r²SCAN+rVV10 run on Cu2HgGeS4 (103) [I-42m] on a CuInS2 (103) [I-42d] substrate finished: ideal work of separation (W_sep) = 1.44 J m⁻², minimum distance across the interface d_min = 2.28 Å, interface dipole = -0.351 eV